Simulation summary

1. sapphire (alumina), Si replacing Al complexed with Si replacing Al, charge -1, spin 1/2, about C3 symmetry, nucleus: O with 4 Al at 1.87 to 1.98 Å, 2.69 Å from the atom with the most spin, mean of 3 alike: HSE06 (remark: this charge is never the stable one) ¹⁷O principal hyperfine coupling constant (smallest in magnitude) -46.5 MHz, ¹⁷O A-tensor eigenvalue of intermediate magnitude -46.7 MHz, ¹⁷O HFC principal value A_ii (greatest in magnitude) -69.6 MHz, core correction A_1c to the ¹⁷O Fermi-contact hyperfine coupling 5.22 MHz
2. zircon-type hafnium silicate, Si-on-Hf antisite complexed with a H interstitial defect, charge 0, spin 1/2, about C1 symmetry, nucleus: O with 1 Si at 1.61 Å and 1 Hf at 2.15 Å, 2.54 Å from the atom with the most spin: HSE06 (remark: this charge is never the stable one) ¹⁷O principal hyperfine coupling constant (smallest in magnitude) -69.8 MHz, ¹⁷O A-tensor eigenvalue of intermediate magnitude -70.0 MHz, ¹⁷O HFC principal value A_ii (greatest in magnitude) -93.3 MHz, core correction A_1c to the ¹⁷O Fermi-contact hyperfine coupling 5.15 MHz
3. monoclinic ZrO2 (space group P21/c), Ge on Zr's site next to a vacancy of O, charge +1, spin 1/2, on the O site with 3 Zr at a mean 2.09 Å, about C1 symmetry, nucleus: O with 1 Ge at 1.87 Å and 3 Zr at 2.19 to 2.34 Å, 1.87 Å from the atom with the most spin: HSE06 (remark: this charge is never the stable one) ¹⁷O principal hyperfine coupling constant (smallest in magnitude) -7.63 MHz, ¹⁷O A-tensor eigenvalue of intermediate magnitude -7.72 MHz, ¹⁷O HFC principal value A_ii (greatest in magnitude) -20.3 MHz, core correction A_1c to the ¹⁷O Fermi-contact hyperfine coupling 2.91 MHz
4. rutile titanium dioxide, vanadium replacing Ti, charge 0, spin 1/2, about C2v symmetry, nucleus: O with 2 Ti at 1.89 Å and 1 V at 2.16 Å, 2.16 Å from the atom with the most spin: HSE06 (remark: its structure isn't quite that of the measured centre) ¹⁷O principal hyperfine coupling constant (smallest in magnitude) -0.04 MHz, ¹⁷O A-tensor eigenvalue of intermediate magnitude 0.80 MHz, ¹⁷O HFC principal value A_ii (greatest in magnitude) 1.15 MHz, core correction A_1c to the ¹⁷O Fermi-contact hyperfine coupling -0.75 MHz
5. tetragonal rutile tin dioxide, Ru replacing Sn, charge +1, spin 3/2, about D2h symmetry, nucleus: O with 1 Ru at 1.98 Å and 2 Sn at 2.11 Å, 1.98 Å from the atom with the most spin, mean of 2 alike: HSE06 ¹⁷O principal hyperfine coupling constant (smallest in magnitude) -0.06 MHz, ¹⁷O A-tensor eigenvalue of intermediate magnitude 4.64 MHz, ¹⁷O HFC principal value A_ii (greatest in magnitude) -9.75 MHz, core correction A_1c to the ¹⁷O Fermi-contact hyperfine coupling 3.69 MHz
6. α-quartz silica (space group P3221, No. 154), S replacing O complexed with an O interstitial, charge +1, spin 1/2, about C1 symmetry, nucleus: O with 1 S at 1.57 Å and 1 Si at 1.69 Å, 1.57 Å from the atom with the most spin: HSE06 ¹⁷O principal hyperfine coupling constant (smallest in magnitude) 15.9 MHz, ¹⁷O A-tensor eigenvalue of intermediate magnitude 16.0 MHz, ¹⁷O HFC principal value A_ii (greatest in magnitude) -101 MHz, core correction A_1c to the ¹⁷O Fermi-contact hyperfine coupling 32.1 MHz
7. wurtzite ZnO (space group P63mc), Cu on Zn's site next to Si on Zn's site, charge +2, spin 1/2, about C1 symmetry, nucleus: O with 1 Cu at 1.88 Å and 3 Zn at 1.98 to 2.00 Å, 1.88 Å from the atom with the most spin: HSE06 ¹⁷O principal hyperfine coupling constant (smallest in magnitude) -1.36 MHz, ¹⁷O A-tensor eigenvalue of intermediate magnitude -1.97 MHz, ¹⁷O HFC principal value A_ii (greatest in magnitude) -35.1 MHz, core correction A_1c to the ¹⁷O Fermi-contact hyperfine coupling 8.69 MHz
8. cubic yttrium oxide (space group Ia-3, No. 206), F replacing O complexed with Ge replacing Y, charge -1, spin 1/2, on the Y site with 6 O at a mean 2.28 Å, about C1 symmetry, nucleus: O with 1 Ge at 1.89 Å and 3 Y at 2.25 to 2.40 Å, 1.89 Å from the atom with the most spin: HSE06 ¹⁷O principal hyperfine coupling constant (smallest in magnitude) 3.90 MHz, ¹⁷O A-tensor eigenvalue of intermediate magnitude 4.12 MHz, ¹⁷O HFC principal value A_ii (greatest in magnitude) -15.9 MHz, core correction A_1c to the ¹⁷O Fermi-contact hyperfine coupling 4.56 MHz
9. HfZrO4 (space group Pc), Al on Hf's site next to F on O's site, polar orthorhombic phase, Hf and Zr in alternate (001) planes, charge -1, spin 1/2, on the O site with 2 Hf and 1 Zr at a mean 2.11 Å, about C1 symmetry, nucleus: O with 2 Hf at 2.03 to 2.16 Å and 1 Zr at 2.12 Å, 3.51 Å from the atom with the most spin: HSE06 ¹⁷O principal hyperfine coupling constant (smallest in magnitude) -17.9 MHz, ¹⁷O A-tensor eigenvalue of intermediate magnitude -18.0 MHz, ¹⁷O HFC principal value A_ii (greatest in magnitude) -28.1 MHz, core correction A_1c to the ¹⁷O Fermi-contact hyperfine coupling 2.29 MHz